Calculated properties

- dissociative electron ionisation of an isolated AsClBr₂ molecule giving neutral AsBr₂, Cl⁺ and 2 outgoing electrons: r2SCAN-D4//ωB97X-D3(BJ) (remark: not checked against measurements) E$_{th}$ (thermochemical, 0 K) 16.14 eV
- molybdenum nickel boride (Mo$_2$NiB$_2$) in Immm, structure optimized with r2SCAN, axes chosen so that c > b > a: LAK + Boltzmann transport with a constant mean free path (remark: the same calculation in r2SCAN missed its lab check) apparent carrier concentration from the magnitude of the mean Hall coefficient at 295 K 10.6 ×10²² cm⁻³, Hall mobility μ$_H$ at 295 K per nanometer of mean free path 0.346 cm²/(V s)
- isolated Li⁰–Rh⁰ atom pair, lowest electronic state found, classical scattering, repulsive part of the potential, vs. center-of-mass energy: scalar-relativistic ωB97M-V (remark: not checked against measurements) momentum transfer cross-section σ$_{mt}$ at a collision energy of 100 eV 1.86 Å², momentum transfer cross-section σ$_{mt}$ at a collision energy of 300 eV 1.00 Å², momentum transfer cross-section σ$_{mt}$ at a collision energy of 1000 eV 0.445 Å², momentum transfer cross-section σ$_{mt}$ at a collision energy of 3000 eV 0.175 Å²
- Si(111):H (1 H per top Si), etch step (*Si)GeF3 + HCl(g) → *SiH + GeClF3(g) (HCl breaking the last Ge-Si back bond), supercell cross-section 1.15 nm²: r2SCAN+rVV10 bond length d_Si–H in the product for the bond formed in the reaction 1.50 Å
- amorphous indium gallium zinc oxide with an atomic ratio of In:Ga:Zn = 5:1:3, O atom (bonded to 2 In, 1 Ga and 1 Zn; 2.86 Å from the defect) (the higher in coupling of 2 such) at an O vacancy holding one H (charge +1; as H on metal; the missing O was bonded to 2 In and 1 Zn; nearest metals In at 2.1 Å, In at 2.1 Å, Zn at 2.2 Å, In at 3.2 Å and Zn at 3.2 Å): LAK on r2SCAN geometries (remark: such values missed their lab check; a learned potential made the glass) ¹⁷O NMR quadrupolar coupling parameter C_Q 2.64 MHz
- amorphous Al$_2$O$_3$ with 7.2 OH/nm², reaction [CHO2]* + MoCl5 → Cl* + [CHO2]MoCl4* at a full inhibitor layer of HCOOH (bound by HCOOH + OH* → CHO2* + H2O; 4.5 per nm²), less one molecule per cell,, simulation cell cross-section 1.11 nm²: HSE06-D3(BJ)//r2SCAN+rVV10 (remark: not checked against measurements; one patch of a glass that a learned potential made; the slab has a lower form) transition-state energy referenced to the reactants at infinite separation -0.03 eV, activation barrier from the adsorbed state 1.56 eV
- β-Si3N4 in P63/m, C on Si's site next to P on Si's site, in its lowest form at each charge: hybrid DFT (HSE06) (remark: the supercell may bias an open shell's anisotropy; a charge isn't stable at this strain; not checked against measurements) (0/-1) charge transition level above the VBM at +2% biaxial strain in the (001) plane 3.555 eV
- hydroxylated monoclinic ZrO$_2$($\bar{1}$11) surface (4.5 bridging OH/nm²), C atom (bonded to H and 2 C; one of 5 alike) of intact adsorbed aniline, adsorbate coverage of 0.75 per nm²: r2SCAN ΔSCF on r2SCAN+rVV10 geometries (remark: not checked against measurements; a bond of the surface opens) core-level C 1s binding-energy shift (relative to C bonded to H and 2 C in gaseous aniline, 1.39 and 1.40 Å from its heavy neighbours) -0.56 eV, initial-state part of the C 1s shift (relative to C bonded to H and 2 C in gaseous aniline, 1.39 and 1.40 Å from its heavy neighbours) 0.59 eV, final-state (screening) part of the C 1s shift (relative to C bonded to H and 2 C in gaseous aniline, 1.39 and 1.40 Å from its heavy neighbours) -1.15 eV
- D022 niobium trialuminide, Al3Ti-type structure: DFT (r2SCAN) (remark: not checked against measurements) relative Fermi surface area of closed electron-like pockets 42 %, closed hole pockets, proportion of FS area 58 %
- Ti2N in P42/mnm, F migration by the interstitial mechanism: PBEsol on rescaled r2SCAN geometries (remark: not checked against measurements) classical energy barrier to three-dimensional migration (no ZPE) 2.28 eV, 3D diffusion barrier with r2SCAN zero-point correction 2.31 eV
- wurtzite GaN in P63mc, Cu on Ga's site: r2SCAN with HSE06 band edges (remark: this method missed its lab check) max. stable charge state q 1 e, q$_{min}$ (lowest stable charge state) -2 e
- film of 4 MoSe$_2$ monolayers stacked AbA, BcB, CaC, AcA from bottom to top, stacking listed bottom to top, anions in uppercase: rev-vdW-DF2 with spin-orbit coupling (remark: not checked against measurements) VB edge position at Γ relative to E$_{vac}$ on the upper side -5.249 eV, layer-resolved VBM weight (layer 1, numbered bottom to top) 4 %, layer-resolved VBM weight (layer 2, numbered bottom to top) 31 %, layer-resolved VBM weight (layer 3, numbered bottom to top) 50 %, layer-resolved VBM weight (layer 4, numbered bottom to top) 14 %, conduction-band minimum (CBM) located 0.56 of the way from Γ to K, measured from the upper-surface vacuum level -4.339 eV
- amorphous In-Ga-O with In:Ga = 3:1, O atom (bonded to 2 In and 1 Ga at 1.82 to 2.19 Å), quenched structure 3, no defects: LAK on r2SCAN geometries (remark: such values missed their lab check; a learned potential made the glass) ¹⁷O NMR quadrupolar coupling parameter C_Q 4.64 MHz
- Hf(N(CH$_3$)$_2$)2* dissociation to Hf(N(CH$_3$)$_2$)* + N(CH$_3$)$_2$* on the mixed Hf/N termination of HfN(100): rev-vdW-DF2 (remark: this method missed its lab check; the program warned about an electronic state) activation energy from the adsorbed reactant 1.51 eV
- N_O in a-InGaZnO$_4$, first shell of the O site before the defect is introduced: Ga at 1.83 Å, Zn at 1.93 and 1.96 Å: DFT (r2SCAN) (remark: a learned potential made the glass; not checked against measurements, and a related check on crystals missed; a single hole may be bound too weakly; one site in one model; includes a lasting rearrangement of the glass) (+/0) CTL below the CBM 1.31 eV, (+/0) CTL above the VBM 0.12 eV
- trimolybdenum silicide (Mo$_3$Si) in Pm$\bar{3}$n, diffusion of interstitial oxygen, exposed to O$_2$ at 1 bar, extrapolated from infinite dilution, ignoring compound formation: PBEsol + harmonic transition-state theory on rescaled r2SCAN geometries and vibrations (remark: not checked against measurements) log10 permeability in atoms/(m·s) at 100 °C -0.2, log10 permeability in atoms/(m·s) at 400 °C 7.8, log10 permeability in atoms/(m·s) at 800 °C 11.6